{"formula": "dissociation step CH3C(ad) → CH3(ad) + C(ad) on a C54-TiSi2(131) slab terminated by Si and Ti atoms (lattice constants a < b < c)", "xc": "rev-vdW-DF2", "remark": "this method missed its lab check; the surface itself rearranges", "intrinsic activation energy of the surface step, from the adsorbed reactant [eV]": 1.44}
{"formula": "the reaction CH3CCHC(CH2)O* + O* → CH2CCHC(CH2)O* + OH* on Mo(110)", "xc": "harmonic transition-state theory on RPBE//rev-vdW-DF2", "common logarithm of the rate constant of the forward reaction in s⁻¹ per site, at 200 °C and unit coverages": -2.7, "common logarithm of the rate constant of the forward reaction in s⁻¹ per site, at 300 °C and unit coverages": 0.0, "common logarithm of the rate constant of the forward reaction in s⁻¹ per site, at 400 °C and unit coverages": 1.9, "base-10 logarithm of the per-site reverse rate constant in s⁻¹ at 300 °C and unit coverages": 8.6}
{"formula": "interstitial O atom at the (310) boundary of a Σ5 [001] symmetric tilt bicrystal of CsCl-type NiAl", "case": "1.29 solute atoms/nm²", "xc": "RPBE", "remark": "not checked against measurements", "E_seg (best site, relative to the matching site in bulk NiAl, negative if bound) [eV]": -1.91}
{"formula": "Ru(0001) surface covered by disordered RuO2 with 3.8 OH/nm² (Ru native-oxide model)", "case": "bis(dimethylamino)dimethylsilane adsorbed, 1.57 nm² surface unit cell", "xc": "r2SCAN+rVV10", "remark": "includes a change of the surface's moments; includes a rearrangement of the surface; one patch of a glass that a learned potential made", "d_min(N_molecule–Ru_surface) [Å]": 2.16, "maximum Si-N bond elongation upon adsorption [%]": 9, "net QTAIM (Bader) charge of the adsorbed species [e]": 0.33}
{"formula": "Ti(CH3)Cl3* + AlH3* ⟶ Ti(CH3)Cl2* + AlH3Cl* step at the Al-terminated γ-TiAl (110) slab", "xc": "harmonic transition-state theory on RPBE//rev-vdW-DF2", "remark": "a bond is so stretched that an adsorbate may be little more than its pieces; may include the slab's own magnetism", "base-10 logarithm of the per-site reverse rate constant in s⁻¹ at 300 °C and unit coverages": 0.9}
{"formula": "pristine W(110)", "case": "reaction Mo(MeCp)(CO)2(NO) → Mo(MeCp)(CO)(NO)* + CO* (Mo(MeCp)(CO)2(NO) = dicarbonyl(methylcyclopentadienyl)(nitrosyl)molybdenum) at a full inhibitor layer of butanethiol (bound by BuSH → C4H9* + S* + ½ H2; 2.7 per nm²), 1.48 nm² surface unit cell", "xc": "optB88-vdW//r2SCAN+rVV10", "remark": "not checked against measurements; the inhibitors move aside, over an unknown barrier; the top may be a constrained point on the way into the layer", "ETS − E(separated reactants) [eV]": 0.18, "ΔETS, inhibited minus uninhibited surface, each at its best site [eV]": 5.75}
{"formula": "beta-Si3N4", "sg": "P63/m", "case": "Rh on Si's site, net spin 1 μB at charge 0 and 2 μB at charge -1", "xc": "HISS", "configuration-coordinate difference ΔQ between the q = 0 and q = -1 equilibrium geometries [amu^½ Å]": 1.41, "max. atomic displacement, 0/-1 [Å]": 0.15}
{"formula": "amorphous SiO2 surface with an OH density of 4.1 nm⁻²", "case": "reaction O-H* + (O)2InMe* → (O)3In* + CH4 (later ligand exchange; following O-H* + InMe3 → O-InMe2* + CH4 and then O-H* + O-InMe2* → (O)2InMe* + CH4; the grafted In is bonded to two O of the surface), surface cell area 1.45 nm²", "xc": "HSE06-D3(BJ)//r2SCAN+rVV10", "remark": "not checked against measurements; may be largely strain; one patch of a glass that a learned potential made", "reaction energy including product desorption [eV]": 0.58}